Calculated properties

r²SCAN+D3(BJ) run on Nb4C2SeSTe2 in Cm, #8 finished: computed band gap E_g = 0.00 eV
PET-OMat-S (machine-learned potential) run on Ba2La2NaAgS6 in Amm2, #38 finished: ω_max(Γ) of the simulation cell = 297.9 cm-1
LAK run on YVB4 in P6/mmm, #191 finished: volume = 9.8 A^3/atom
rev-vdW-DF2 run on K4H4Te3S in P1, #1 (remark: doubtful: it includes the strain energy of another functional's geometry) finished: KHTe–KHS mixing energy (P1 endmembers as reference) = 10.86 meV atom⁻¹